First-principles data

crystal  space group  case  theory  near-Fermi-level density of states (DOS, window half-width ≈ 0.4 eV) [states/eV per atom]
La2Pt2Au  P4/mbm, No. 127  neutral vacant La site, periodic cell with 30 atoms  DFT (PBEsol)  0.506